Be4HfTi3Si4 in P2/m, +1.5% shear strain between [010] and [001] by DFT-PBEsol → mean distance to the nearest neighbour 2.291 Å, shortest distance from Si to its first shell of neighbours 2.096 Å, longest distance from Si to its first shell of neighbours 2.138 Å
ZnGeAs2 in P-4m2 by SevenNet-l3i5 (machine-learned potential) → energy relative to the I-42d structure 10.11 meV/atom